| Formula | Case | Method | Remark | Result |
|---|---|---|---|---|
| an adlayer of N(CH3)2 on Mo/Si-terminated tetragonal MoSi2(110) | 1.25 nm² cell | RPBE//rev-vdW-DF2 | not checked against measurements; a forced packing, past saturation | mean formation energy per adsorbate (6.4 per nm², against CH4(g), NH3(g) and H2(g)) 3.59 eV |
| PtSi(011) (Si termination, axes b < a < c) with a SiCl adlayer | 1.58 nm² of surface per periodic cell | r2SCAN+rVV10//rev-vdW-DF2 | not checked against measurements; the surface itself rearranges; at best metastable in rev-vdW-DF2 | mean formation energy per adsorbate (10.1 per nm², against SiH4(g), HCl(g) and H2(g)) -1.00 eV |
| adsorbed layer of C atoms on Ir(111) | 1.03 nm² of surface per periodic cell | RPBE//rev-vdW-DF2 | - | mean formation energy per adsorbate (11.6 per nm², against CH4(g) and H2(g)) 2.89 eV; mean formation energy per adsorbate (12.6 per nm², against CH4(g) and H2(g)) 3.05 eV |
| adlayer of Cp on Si-terminated TiSi(210) (axes b < c < a) | 1.95 nm² of surface per periodic cell | optB88-vdW//rev-vdW-DF2 | not checked against measurements | mean formation energy per adsorbate (0.5 per nm², against CH4(g) and H2(g)) 4.54 eV; mean formation energy per adsorbate (1.0 per nm², against CH4(g) and H2(g)) 4.54 eV; mean formation energy per adsorbate (1.5 per nm², against CH4(g) and H2(g)) 4.56 eV; mean formation energy per adsorbate (2.1 per nm², against CH4(g) and H2(g)) 4.57 eV; mean formation energy per adsorbate (2.6 per nm², against CH4(g) and H2(g)) 4.70 eV |
| NH₂* on Ni-terminated δ-Ni₂Si(100) (b < a < c) | 1.05 nm² of surface per periodic cell | rev-vdW-DF2 | not checked against measurements; the surface itself rearranges; may be far too high, as forms that rebuild the surface were set aside | mean formation energy per adsorbate (13.4 per nm², against NH3(g) and H2(g)) 0.04 eV |
| layer of adsorbed SiF on silicon-terminated TaSi₂ (101̄2) | 1.53 nm² of surface per periodic cell | optB88-vdW//rev-vdW-DF2 | not checked against measurements; the surface itself rearranges; lies above a mixture of thinner and denser layers in rev-vdW-DF2 | mean formation energy per adsorbate (5.9 per nm², against HF(g), SiH4(g) and H2(g)) -1.53 eV |
| N(CH₃)₂ on Mo(321) | 1.11 nm² of surface per periodic cell | RPBE//rev-vdW-DF2 | a forced packing, past saturation | mean formation energy per adsorbate (7.2 per nm², against CH4(g), NH3(g) and H2(g)) 3.19 eV; mean formation energy per adsorbate (8.1 per nm², against CH4(g), NH3(g) and H2(g)) 3.82 eV |
| an adlayer of OH on Al/Co-terminated CoAl(110) | 0.91 nm² cell | optB88-vdW//rev-vdW-DF2 | not checked against measurements; the surface itself rearranges; lies above a mixture of thinner and denser layers in rev-vdW-DF2 | mean formation energy per adsorbate (11.0 per nm², against H2O(g) and H2(g)) -0.95 eV |
| an adlayer of NH on W(110) | 1.14 nm² cell | RPBE//rev-vdW-DF2 | the surface itself rearranges; a forced packing, past saturation | mean formation energy per adsorbate (14.9 per nm², against NH3(g) and H2(g)) -0.47 eV; mean formation energy per adsorbate (15.8 per nm², against NH3(g) and H2(g)) -0.28 eV |
| CHC-covered Al-terminated θ-CuAl₂(001) | 1.46 nm² of surface per periodic cell | RPBE//rev-vdW-DF2 | not checked against measurements; the surface itself rearranges; lies above a mixture of thinner and denser layers in rev-vdW-DF2; may be far too high, as forms that rebuild the surface were set aside; the thin slab's top layer has slid | mean formation energy per adsorbate (6.8 per nm², against CH4(g) and H2(g)) 4.12 eV |
| adlayer of acac on Sc/Si-terminated ScSi(010) (axes c < a < b) | 1.16 nm² cell, acac: acetylacetonate | r2SCAN+rVV10//rev-vdW-DF2 | not checked against measurements; the program warned about an electronic state; may be far too high, as forms that rebuild the surface were set aside | mean formation energy per adsorbate (4.3 per nm², against CH4(g), H2O(g) and H2(g)) 3.49 eV |
| atomic Si on the Si-terminated NiSi₂(111) surface | 1.15 nm² of surface per periodic cell | optB88-vdW//rev-vdW-DF2 | not checked against measurements; lies above a mixture of thinner and denser layers in rev-vdW-DF2 | mean formation energy per adsorbate (5.2 per nm², against SiH4(g) and H2(g)) 0.06 eV; mean formation energy per adsorbate (10.4 per nm², against SiH4(g) and H2(g)) 0.03 eV; mean formation energy per adsorbate (13.0 per nm², against SiH4(g) and H2(g)) 0.04 eV |